DFT results

| crystal | space group | case | theory | remark | result |
|---|---|---|---|---|---|
| CaCrO3 | #62 | (001) slab, 10.5 Å slab | optPBE-vdW | not the ground state | density of electronic states g(E) within roughly 0.2 eV on either side of the Fermi level 0.595 states/eV per atom; degree of spin polarisation around E_F 100 %; largest atomic spin magnetic moment 2.116 Bohr magnetons |
| FeNi2 | #63 | (001) slab, 8.7 Å slab | DFT (r2SCAN) | - | density of electronic states g(E) within roughly 0.2 eV on either side of the Fermi level 0.634 states/eV per atom; degree of spin polarisation around E_F -56.75 %; largest atomic spin magnetic moment 3.315 Bohr magnetons |
| Ca3Ga4Al2 | #12 | - | DFT-LDA | - | density of electronic states g(E) within roughly 0.2 eV on either side of the Fermi level 0.392 states/eV per atom |
| IrCoGe4 | #123 | (101) slab, 10.0 Å slab | BLYP | - | density of electronic states g(E) within roughly 0.2 eV on either side of the Fermi level 0.652 states/eV per atom |
| FeCo3Pd2 | #156 | - | DFT (r2SCAN) | - | density of electronic states g(E) within roughly 0.2 eV on either side of the Fermi level 0.762 states/eV per atom; degree of spin polarisation around E_F -65.09 %; largest atomic spin magnetic moment 3.094 Bohr magnetons |
| Fe8N | - | thin (101)-oriented layer, thickness ≈ 8 Å, Al substituted for the outermost Fe | hybrid DFT (HSE06) | - | density of electronic states g(E) within roughly 0.2 eV on either side of the Fermi level 0.254 states/eV per atom; degree of spin polarisation around E_F -16.17 %; largest atomic spin magnetic moment 3.198 Bohr magnetons |
| ScZrCu4Ga2 | #187 | (11-20) slab, 10.4 Å slab | DFT-LDA | - | density of electronic states g(E) within roughly 0.2 eV on either side of the Fermi level 0.669 states/eV per atom |
| YNiGe3 | #65 | (100) slab, 6.1 Å slab | hybrid DFT (HSE06) | - | density of electronic states g(E) within roughly 0.2 eV on either side of the Fermi level 0.403 states/eV per atom |
| ε-Cu3Sn | #59 | (001) slab, 14.3 Å slab | vdW-DF2 | - | density of electronic states g(E) within roughly 0.2 eV on either side of the Fermi level 0.366 states/eV per atom |
| MgIrZn2 | #139 | (100) slab, 5.7 Å slab | HISS+SOC | doubtful | density of electronic states g(E) within roughly 0.2 eV on either side of the Fermi level 0.348 states/eV per atom |
| ScV4Ru5 | #123 | (110) slab, 6.4 Å slab | DFT (r2SCAN) | - | density of electronic states g(E) within roughly 0.2 eV on either side of the Fermi level 0.790 states/eV per atom |
| Ga2Al3O8 | #12 | (100) slab, 13.5 Å slab | OFR2 | - | density of electronic states g(E) within roughly 0.2 eV on either side of the Fermi level 0.570 states/eV per atom |